Calculated properties

| formula | space group | case | method | remark | ionization potential [eV] |
|---|---|---|---|---|---|
| PtBaTeO6 | P312, #149 | (11-20) slab, 10.5 Å thick film | r2SCAN meta-GGA | doubtful: the cells may differ in a second way, such as a distortion that only some of them made, so their differences needn't come from the stated change | 5.68 |
| RbHS | P2_1/m, #11 | (010) slab, 20.2 Å thick film | HLE17 | - | 5.72 |
| ZrTiI4 | Cm | sheet, 2 layers | rVV10 | doubtful | 4.21 |
| BeNaP | P-6m2, #187 | (11-20) slab, 3.7 Å thick film | HSE12s | - | 3.58 |
| ZnCd3S3Te | R3m, #160 | (11-20) slab, 4.1 Å thick film | PBEsol+D3(BJ) | - | 5.30 |
| MnTl2GeCl6 | R-3, #148 | (10-10) slab, 8.3 Å thick film | HISS | not the ground state | 7.27 |
| AlScO3 | - | film, in (010) orientation,, thickness ≈ 8 Å, indices referred to the ordered cell, Y substituted for the outermost Sc | DFT-LDA | - | 5.06 |
| LaOH | F-43m, #216 | (110) slab, 6.0 Å thick film | DFT-LDA | - | 4.39 |
| orthorhombic KCNS | - | (010) slab, 16.4 Å thick film | vdW-DF-C09 | - | 5.76 |
| BiCuTlCl6 | C2, #5 | (100) slab, 10.4 Å thick film | r2SCAN meta-GGA | - | 6.97 |
| Ag2NaAsO4 | I-42m, #121 | (100) slab, 4.9 Å thick film | r2SCAN+D3(BJ)-ATM | - | 4.86 |
| LuLiSTe | P3m1, #156 | (11-20) slab, 10.2 Å thick film | HISS+SOC | - | 5.62 |